DFT results

VSn2PtS8 (space group P-3m1, trigonal), no spin by r2SCAN+rVV10 → cell volume per atom 20.7 Å³ per atom
Sb4O2S2TeSe (space group P1) by HSE06+D3 → cell volume per atom 24.0 Å³ per atom
LaAgSeSO8 (space group P3m1, trigonal) by DFT (r2SCAN) → cell volume per atom 15.8 Å³ per atom
α-carbon monoxide, at 0.5 GPa by vdW-DF2 → cell volume per atom 19.1 Å³ per atom
ordered Ta0.2Nb0.8Ru (space group P2/m, monoclinic), at 7.5 GPa by PET-OMat-S (machine-learned potential) → cell volume per atom 15.6 Å³ per atom
ordered In0.5Ga0.375Al0.125P (space group P-4m2, tetragonal) by DFT (r2SCAN) → cell volume per atom 22.9 Å³ per atom
LaCdIn (space group P63mc, hexagonal) by DFT-PBEsol → cell volume per atom 26.8 Å³ per atom
Sc2H2ClBr3 (space group P3m1, trigonal) by rev-vdW-DF2 → cell volume per atom 18.7 Å³ per atom